When Fe5GaSi2 (I4/mmm) is calculated with LDA, the ΔEf is -0.45 eV/atom.
When Ti5Ru4Al (P4/mmm) is calculated with r²SCAN, the ΔEf is -0.74 eV/atom.
We ran PBEsol on Hf2Ru3N5 (I4/mmm) and found that its ΔEf is -0.48 eV/atom.
When SrCrS2 (P4/nmm) is calculated with r²SCAN, the ΔEf is -1.57 eV/atom.